First-principles data

crystal & system & method & remark & result \\
\hline
RuO4 on a Si(100)-(2×1) slab whose dimer atoms each carry one Cl & coverage 0.85 per nm², intact & RPA+rSE@PBEsol//r²SCAN+rVV10 & not checked against measurements; at best metastable, as a reacted form is lower in r2SCAN+rVV10; a bond of the surface opens & adsorption energy E_ads (negative = exothermic) -2.36 eV \\
reaction Al(CH3)2(Cp)* → Al(CH3)(Cp)* + CH3* on Al-terminated Al3Ti(110) & - & RPBE//rev-vdW-DF2 & no saddle was found on the path; a reactant or product has no intact minimum & E_max of the proposed path vs. gas-phase reactant 0.12 eV \\
alpha-GaN & (Sc_{Ga} + Va_{N}) complex, net spin 0 μB at charge +1 and 1 μB at charge 0 & DD-r²SCAN + one-dimensional multiphonon theory with HSE06 coupling & from an extrapolated curve; other routes probably dominate; such values missed their lab check badly, and real capture can be far faster & electron-capture cross section of the +1 charge state at 300 K, direct multiphonon process 2.3e-16 cm² \\
a-In–Ga–Zn–O with cation ratio In:Ga:Zn = 2:1:2 & O atom (neighbours Ga at 1.83 Å (which has 4 O), Ga at 1.95 Å (5 O), In at 2.21 Å (6 O); 3.92 Å from the defect) at an O vacancy (charge 0; the missing O was bonded to 2 In, 1 Ga and 1 Zn; nearest metals Zn at 1.5 Å, In at 1.9 Å, Ga at 2.5 Å, In at 2.6 Å and Zn at 3.1 Å), 1 eV broadening, energy scale calibrated to ZnO's measured peak & LAK with a full core hole on r²SCAN geometries & such values missed their lab check; a learned potential made the glass & O K-edge absorption onset at a cross section of 0.25 Mb 532.39 eV; intensity-weighted mean energy of the O K-edge absorption (528–548 eV) 538.76 eV; O K-edge NEXAFS peak position (1st of 2) 534.4 eV; hν at the 2nd of 2 O K-edge absorption maxima 537.3 eV \\
Ru (0001), bare & reaction SiMe2(NMe2)2 → C6H17N2Si* + H* (by C-H scission; SiMe2(NMe2)2 = bis(dimethylamino)dimethylsilane), 1.01 nm² cell, gas at 10 Pa & transition-state theory on optB88-vdW//r²SCAN+rVV10 & r2SCAN+rVV10 missed its lab check on sticking probabilities; assumes that the H is carried off & log10(r_net / s⁻¹) per site at 150 °C, competing reactions neglected 4.3; log10(r_net / s⁻¹) per site at 250 °C, competing reactions neglected 4.3; log10(r_net / s⁻¹) per site at 350 °C, competing reactions neglected 4.2; log10(r_net / s⁻¹) per site at 450 °C, competing reactions neglected 4.2 \\
the aqueous equilibrium [VO2F2]⁻ + HF + H2O ⇌ [VOF3(OH)(H2O)]⁻ & - & r²SCAN-D4/SMD//B3LYP-D4 with 12 explicit outer waters & not checked against measurements, and ωB97M-V/SMD's mean absolute error on binding constants is 1.8 log units & decadic logarithm of Keq at 25 °C 0.0 \\
gas-phase dissociative electron attachment e⁻ + ZnH(OiPr) → ZnH⁻ + OiPr & - & ωB97M-V//ωB97X-D3(BJ) & not checked against measurements & thermochemical threshold Eth(0 K) 2.94 eV \\
wurtzite ZnO with uncompensated vacancies on 6.25% of the O sites & stress-free, Zn48O45 cell & LDA & not checked against measurements & lattice parameter a 3.155 Å; c 5.090 Å \\
am-Ga2O3 & O atom (bonded to 3 Ga; 3.57 Å from the defect) at interstitial H (charge -1; as H on metal; nearest metals Ga at 1.5 Å, Ga at 2.3 Å, Ga at 3.0 Å, Ga at 3.4 Å and Ga at 3.5 Å) & HSE06 on r²SCAN geometries & such values missed their lab check; a learned potential made the glass; usually not the lowest form at this charge; includes a lasting rearrangement of the glass & nuclear quadrupole coupling constant C_Q of ¹⁷O 5.53 MHz \\
cleavage of the Si–Ge bond by HF in water for the Si(GeH3)2(OH)-GeH3 cluster model of SiGe & 3 further explicit waters, etchant at 1 mol/L, associative path & ωB97M-V/SMD//B3LYP-D4 & this method missed its lab check; ωB97M-V's barriers for Ge and SiGe are far above those from measured etch rates & maximum Gibbs energy rise from the reactants or any minimum to a later transition state at 25 °C 71.9 kJ/mol; log10 k (Eyring, per bond, k in s⁻¹, 25 °C, 1 M etchant) 0.2; log10 of the dilute-limit bimolecular TST rate constant per bond in M⁻¹ s⁻¹ at 25 °C 0.2 \\
the gas-phase reaction Ti(nPr)4 → Ti(nPr)3 + nPr & - & a collision-limit estimate on ωB97M-V//PBE0-D3(BJ) & not checked against measurements & log₁₀ of the upper-bound high-pressure-limit rate coefficient in s⁻¹ at 200 °C -7.1; log₁₀ of the upper-bound high-pressure-limit rate coefficient in s⁻¹ at 300 °C -2.4; log₁₀ of the upper-bound high-pressure-limit rate coefficient in s⁻¹ at 400 °C 0.9 \\
a shorted capacitor of polar (Pca21) ZrO2 (001) between Ni-ended NiSi2(001) electrodes & 8 cation planes thick, fluorite-type NiSi2 strained to fit the film, abrupt single-domain model, polarization counted from cubic fluorite, at the interface that the polarization points toward & r²SCAN+rVV10 & not checked against measurements; the electrode is strained by up to 5.8% & areal number density of film O to electrode Ni contacts 7.5 per nm²; minimum distance between O in the film and Ni in the electrode 1.92 Å; interatomic distance averaged over O(film)···Ni(electrode) contacts 1.92 Å; areal number density of film Zr to electrode Ni contacts 30.0 per nm²; minimum distance between Zr in the film and Ni in the electrode 2.93 Å; interatomic distance averaged over Zr(film)···Ni(electrode) contacts 3.16 Å \\
elementary step CH3OH* + Cl* → CH3O* + HCl* on Ni(111) & - & rev-vdW-DF2 & - & O-H bond length in the transition state (breaking bond) 1.92 Å; H···Cl distance in the TS geometry (bond making) 1.32 Å; magnitude of the imaginary vibrational wavenumber at the saddle point, slab kept rigid 130 1/cm; Bader charge on the adsorbate in the transition state (net) -0.54 e; zero-point energy correction to the forward activation energy -0.14 eV \\
gaseous Ga(O2CH)⁻ & doublet, rearranged, anion of: (formato)gallium & ωB97X-D3(BJ) & - & Hirshfeld charge of the gallium atom -0.37 e; Hirshfeld spin population ρ_spin(Ga) 0.91 \\
initial complex formed between MoOCl3 and CH3OH in the gas phase before protolytic cleavage to MoO(CH3O)Cl2 and HCl & doublet & ωB97M-V//ωB97X-D3(BJ) & not checked against measurements & 298 K enthalpy referenced to the isolated reactants -102.2 kJ/mol \\
amorphous In-Ga-Zn oxide (In:Ga:Zn = 1:3:6) & Zn atom (bonded to 4 O; 2.54 Å from the defect) at an O vacancy (charge +2; the missing O was bonded to 1 Ga and 3 Zn; nearest metals Zn at 2.1 Å, Ga at 2.3 Å, Zn at 2.5 Å, Zn at 2.6 Å and Zn at 3.1 Å) & r²SCAN & such values missed their lab check; a learned potential made the glass; includes a lasting rearrangement of the glass & QCC C_Q for Zn-67 31.5 MHz; quadrupolar asymmetry parameter ηQ 0.21 \\